Crystal; Symmetry; Method; Result
Li2CeCoO4; I-42m; r2SCAN+U; "density-of-states mass of conduction electrons 17 m_0; conduction band effective density of states Nc at room temperature 1.7e+21 cm^-3; splitting between the lowest CB and the next like-spin CB 0.00 eV; hole eff. mass 7.9 m_0; mh* (DOS) 15 m_0; 300 K effective density of valence-band states NV 1.4e+21 cm^-3"
Y7PtBr12; R-3; r2SCAN+rVV10; "density-of-states mass of conduction electrons 2.3 m_0; conduction band effective density of states Nc at room temperature 8.7e+19 cm^-3; splitting between the lowest CB and the next like-spin CB 0.08 eV; energy distance to the bottom of the conduction band of opposite spin 0.03 eV; hole eff. mass 1.8 m_0; mh* (DOS) 1.1 m_0"
Ag3CuO2; R-3m; DFT-r2SCAN; "density-of-states mass of conduction electrons 1.2 m_0; conduction band effective density of states Nc at room temperature 3.3e+19 cm^-3; energy distance from the lowest conduction band to the next 1.88 eV; hole eff. mass 0.67 m_0; mh* (DOS) 1.5 m_0; 300 K effective density of valence-band states NV 4.7e+19 cm^-3"
Mg2Nb2MoO8; C2/c; r2SCAN+U; "density-of-states mass of conduction electrons 7.7 m_0; conduction band effective density of states Nc at room temperature 5.4e+20 cm^-3; splitting between the lowest CB and the next like-spin CB 0.00 eV; energy distance to the bottom of the conduction band of opposite spin 0.12 eV; hole eff. mass 5.0 m_0; mh* (DOS) 3.5 m_0"
BiInAl2S6; C2/c; DFT-r2SCAN; "density-of-states mass of conduction electrons 1.5 m_0; conduction band effective density of states Nc at room temperature 4.4e+19 cm^-3; energy distance from the lowest conduction band to the next 0.60 eV; hole eff. mass 1.2 m_0; mh* (DOS) 1.3 m_0; 300 K effective density of valence-band states NV 3.9e+19 cm^-3"
BaMgSnTe3; P21/m; r2SCAN+rVV10; "density-of-states mass of conduction electrons 1.1 m_0; conduction band effective density of states Nc at room temperature 2.7e+19 cm^-3; energy distance from the lowest conduction band to the next 0.17 eV; hole eff. mass 0.57 m_0; mh* (DOS) 1.6 m_0; 300 K effective density of valence-band states NV 4.9e+19 cm^-3"
Li3Gd(BO3)2; P21/c; DFT-r2SCAN; "density-of-states mass of conduction electrons 44 m_0; conduction band effective density of states Nc at room temperature 7.4e+21 cm^-3; splitting between the lowest CB and the next like-spin CB 0.00 eV; hole eff. mass 5.6 m_0; mh* (DOS) 5.1 m_0; 300 K effective density of valence-band states NV 2.9e+20 cm^-3"
BaCuPS4; I-4; r2SCAN+rVV10; "density-of-states mass of conduction electrons 4.9 m_0; conduction band effective density of states Nc at room temperature 2.7e+20 cm^-3; energy distance from the lowest conduction band to the next 0.69 eV; hole eff. mass 5.5 m_0; mh* (DOS) 10 m_0; 300 K effective density of valence-band states NV 8.5e+20 cm^-3"